DFT results

## ScCu5 (F-43m)
HISS results
remark: without LO-TO splitting
highest Γ-point phonon frequency: 330 cm⁻¹